DFT results

| Compound | Symmetry | System | Theory | Remark | Result |
|---|---|---|---|---|---|
| gaseous Ru(C2H4)(CO)4 | - | name: tetracarbonyl(ethylene)ruthenium | ωB97X-D3(BJ) | - | Hirshfeld atomic charge of Ru 0.23 e; Hirshfeld fragment charge q(C2H4) -0.16 e; minimum Hirshfeld charge on a single CO ligand -0.06 e; highest sum of the C and O Hirshfeld charges within one carbonyl ligand 0.02 e |
| tetragonal (P42/nmc) phase of ZrO2 doped with Y on 18.8% of cation sites, with 4.69% of the O sites vacant for charge compensation | - | fully relaxed Zr26Y6O61 supercell, one special quasi-random structure | r2SCAN | the same calculation in r2SCAN+rVV10 missed its lab check; the tetragonal cell is distorted, and is tetragonal only on average; nearer to cubic than to tetragonal | εr^S (static, mean) 33.1; lowest principal clamped static permittivity ε^S 29.8; intermediate principal static dielectric constant at constant strain 32.6; greatest principal value of the static relative permittivity tensor at zero strain change 37.0 |
| interstitial K in organosilicate glass (SiCOH) with a CH3/Si ratio of 2/3 | - | q = +1, mean over supercells | r2SCAN+rVV10 on r2SCAN geometries | not checked against measurements; the glass is a bond-switching model | energy barrier to migrate 10 Å from the most stable site 0.87 eV |
| gas-phase reaction RuH2(CO)4 → RuH2(CO)3 + CO | - | - | r2SCAN-D4//PBE0-D3(BJ) | this method missed its lab check | BDE at 298 K 168.2 kJ mol⁻¹ |
| diamond cubic Si | Fd-3m, #227 | Au_i, most stable configuration of each charge state | DD-r2SCAN | - | V_rel (q = +1, EF = VBM) 18.4 Å^3; relaxation volume at charge +1, Fermi level at the bottom of the conduction band 15.7 Å^3; sensitivity of the defect formation energy to biaxial tensile strain in the (001) plane, charge state +1, electron chemical potential at the VBM -144 meV/%; strain derivative of the defect formation energy for uniaxial stress along [110] (tensile strain positive), charge state +1, EF at the VBM, minimum over defect orientations -79 meV/%; max ∂E_form/∂ε for [110] uniaxial stress, tension positive, maximum taken over orientations, charge state q = +1, εF = VBM -56 meV/% |
| product complex of the gas-phase reaction WF6 + Si(OH)2(OSiH3)2 → W(OSi(OH)(OSiH3)2)F5 + HF | - | singlet; second reactant: a molecular model of a geminal silanol; surface modeled: silica | ωB97X-D3(BJ) | - | r(H–F) for the bond made in the reaction 0.94 Å; Mayer bond order for the hydrogen–fluorine bond established in the course of the reaction 0.92 |
| A15 Nb3Al | Pm-3n, #223 | crystal structure from r2SCAN | r2SCAN | the lattice has imaginary phonons at 295 K in one or more functionals | ballistic-limit conductance per cross-sectional area, current crossing the (001) plane 0.942 ×10¹⁵ S/m²; ballistic-limit conductance per cross-sectional area, current crossing the (110) plane 1.00 ×10¹⁵ S/m²; ballistic-limit conductance per cross-sectional area, current crossing the (111) plane 1.02 ×10¹⁵ S/m² |
| cyclo[C(CH2)CHCHCHCH]* → cyclo[C(CH2)CCHCHCH]* + H* on Si-terminated PtSi(011) (b < a < c) | - | - | harmonic transition-state theory on optB88-vdW//rev-vdW-DF2 | the same calculation in rev-vdW-DF2 missed its lab check on barriers; only an estimate, as no saddle converged | log10 of the forward rate coefficient in s⁻¹ at 200 °C -1.6; log10 of the forward rate coefficient in s⁻¹ at 300 °C 1.0; log10 of the forward rate coefficient in s⁻¹ at 400 °C 2.9; log10(k_rev/s⁻¹) at 300 °C, per site at unit coverages 3.3; log10 γ at 300 °C, γ = reaction probability per gas-surface collision 0.0 |
| amorphous In-Ga-Zn-O (In:Ga:Zn = 2:1:2) | - | O atom (bonded to 1 In, 1 Ga and 1 Zn; 3.47 Å from the defect) at an O vacancy (charge +2; the missing O was bonded to 2 In, 1 Ga and 1 Zn; nearest metals Zn at 2.0 Å, Ga at 2.4 Å, In at 2.4 Å, In at 2.4 Å and Zn at 3.2 Å) | r2SCAN | such values missed their lab check; a learned potential made the glass; includes a lasting rearrangement of the glass | ¹⁷O C_Q 4.57 MHz; electric field gradient asymmetry parameter 0.27 |
| α-cristobalite SiO2(101) with single silanols (one OH per surface Si) at 4.9 per nm² | - | reaction O-H* + HfCp(NMe2)3 → O-Hf(C5H5)(NMe2)2* + HNMe2 (first ligand exchange), cell cross-section 1.63 nm² parallel to the surface | RPBE//r2SCAN+rVV10 | r2SCAN+rVV10 missed its lab check on barriers; a lower path may exist | activation energy from the adsorbed state 0.02 eV; energy of the transition state above the separated reactants 0.21 eV; energy barrier of the reverse surface reaction, from adsorbed products 0.35 eV; overall energy barrier including desorption (largest rise from any state to a later one) 0.21 eV |
| amorphous In-Ga-Zn-O (In:Ga:Zn = 2:2:1) | - | Ga atom (bonded to 5 O; to 4 O without the defect; 3.60 Å from the defect) at interstitial H (charge +1; as a hydroxyl; nearest metals Ga at 2.4 Å, In at 2.6 Å, In at 2.7 Å, In at 3.0 Å and Ga at 3.3 Å) | LAK on r2SCAN geometries | such values missed their lab check; a learned potential made the glass; includes a lasting rearrangement of the glass; the sign means little, as η is near 1 | ⁷¹Ga C_Q -23.2 MHz |
| tetragonal (P42/nmc) phase of ZrO2 doped with Sm on 6.25% of cation sites, with 1.56% of the O sites vacant for charge compensation | - | fully relaxed Zr30Sm2O63 supercell, one special quasi-random structure | PBEsol | not checked against measurements | shortest cell edge in the pseudocubic setting 5.092 Å; intermediate edge length of the pseudocubic cell 5.103 Å; longest pseudocubic axis 5.167 Å |